Calculated properties

- lanthanum nickel nitride (La3NiN3) (space group P4/mmm, #123): r2SCAN magnetic moment per atom 0.0 μB per atom
- strontium magnesium beryllium hydride (SrMgBe2H8) (space group P-3, #147): r2SCAN+rVV10 magnetic moment per atom 0.0 μB per atom
- double perovskite ReBa2LiO6: r2SCAN+rVV10 magnetic moment per atom 0.0 μB per atom
- Ca2Rh2H5 (space group P4/mmm): r2SCAN magnetic moment per atom 0.0 μB per atom
- PdAs6P (space group Pm-3m, #221): LDA magnetic moment per atom 0.0 μB per atom
- orthorhombic LuF3: r2SCAN magnetic moment per atom 0.0 μB per atom
- LaOs4As12 (space group Im-3): r2SCAN magnetic moment per atom 0.0 μB per atom
- La2Ni2I (space group Ama2): r2SCAN magnetic moment per atom 0.0 μB per atom
- tantalum molybdenum sulfide (TaMoS4) (space group Pm, #6): r2SCAN magnetic moment per atom 0.0 μB per atom
- CsI2Br (space group Pnma, #62): r2SCAN+rVV10 magnetic moment per atom 0.0 μB per atom
- ScPd5H4 (space group C2): r2SCAN magnetic moment per atom 0.0 μB per atom
- Ga6Ge2SiS3 (space group Pna21): r2SCAN magnetic moment per atom 0.0 μB per atom
- Mg2Cd2Ta2O9 (space group P-3c1): r2SCAN magnetic moment per atom 0.0 μB per atom
- thorium tantalum nitride (ThTaN3) (space group Pm-3m, #221): r2SCAN magnetic moment per atom 0.0 μB per atom
- Li-Ir-Pt-Al compound LiIrPtAl (space group F-43m, #216): PBEsol magnetic moment per atom 0.0 μB per atom
- BeCN2 (space group Cmc21, #36): HSE06 magnetic moment per atom 0.0 μB per atom
- CsEuCl3 (space group Pm-3m): r2SCAN+rVV10 magnetic moment per atom 1.4 μB per atom
- BiVO4 (space group Cmcm): PBE magnetic moment per atom 0.0 μB per atom
- MgIn (space group P4/mmm): r2SCAN+rVV10 magnetic moment per atom 0.0 μB per atom
- Zr2PdSe2S4 (space group P-3m1, #164): r2SCAN+rVV10 magnetic moment per atom 0.0 μB per atom
- strontium zirconium phosphide (SrZrP2) (space group R-3m, #166): r2SCAN+rVV10 magnetic moment per atom 0.0 μB per atom
- HgAg2GeF8 (space group P2/m, #10): r2SCAN+D4 magnetic moment per atom 0.0 μB per atom
- sodium hafnium fluoride (NaHfF5) (space group Cmcm, #63): r2SCAN magnetic moment per atom 0.0 μB per atom
- NaLaCu2As2 (space group Pnnm): r2SCAN magnetic moment per atom 0.0 μB per atom